DFT results

Q: What does PBEsol give for Cu5NiO8 in R-3m?
A: The total magnetic moment per atom is 0.22 μB per atom.

Task: estimate the r2SCAN result for cubic Ba2RuSnO6 in Fm-3m.
Answer: total magnetic moment per atom 0.22 μB per atom

Experiment gives Co (Fm-3m) a saturation moment per atom of 1.7 μB (close-packed cubic).
Q: What does LDA give for Co in Fm-3m?
A: The total magnetic moment per atom is 1.58 μB per atom.

Task: estimate the revTPSS result for rhombohedral TiGaO3 in R3c.
Answer: total magnetic moment per atom 0.20 μB per atom

Task: estimate the PBEsol result for a two-dimensional crystal of CdMnCl4.
Answer: total magnetic moment per atom 0.83 μB per atom

Task: estimate the LDA result for a two-dimensional crystal of monoclinic MnFeP2S6 in C2 (2-layer-thick film).
Answer: total magnetic moment per atom 0.79 μB per atom

Task: estimate the PBE result for orthorhombic Rb4MoSe2S2 in Cmm2.
Answer: total magnetic moment per atom 0.22 μB per atom

Q: What does PBE give for Sr4Fe2NiPtO12 in I4/mmm?
A: The total magnetic moment per atom is 0.50 μB per atom.

Task: estimate the PBE result for a (001) slab of elemental iron (Fe) (slab thickness of about 10 Å).
Answer: total magnetic moment per atom 2.54 μB per atom

Q: What does r2SCAN0 give for monoclinic Co3Cl5Br in Cm?
A: The total magnetic moment per atom is 1.00 μB per atom.

Task: estimate the PBE+D3(BJ) result for a sheet of ZrVAs2Cl2 in Pm (2 layers).
Answer: total magnetic moment per atom 0.16 μB per atom

Q: What does PBEsol give for monoclinic CoPtAl2 in P2_1?
A: The total magnetic moment per atom is 0.14 μB per atom.

Task: estimate the PBE result for orthorhombic Ta2Co4AlAg in Cmmm.
Answer: total magnetic moment per atom 0.13 μB per atom

Q: What does LDA give for a two-dimensional crystal of monoclinic VSn2S3Se3 in Cm (1L)?
A: The total magnetic moment per atom is 0.04 μB per atom.

Q: What does PBE give for the (1 1 0) tetragonal Fe2CoNi surface in P4/mmm (film 8.2 angstroms in thickness)?
A: The total magnetic moment per atom is 2.01 μB per atom.

Q: What does PBE give for the (11-20) surface of rhombohedral iron palladium (FePd) in R-3m (film 8.2 angstroms in thickness)?
A: The total magnetic moment per atom is 1.66 μB per atom.